WSi₂ (#139), In impurity, chemical potentials bounded by the elemental phases or spontaneous vacancy formation, competing compounds not considered / optB86b-vdW on r2SCAN geometries (remark: not checked against measurements; may not be converged with the cell's size; a lower, disordered structure isn't counted; this route is in doubt) / Q_int (equilibrium, W-rich, from the most stable site): 8.07 eV / Q_int (equilibrium, Si-rich, from the most stable site): 7.60 eV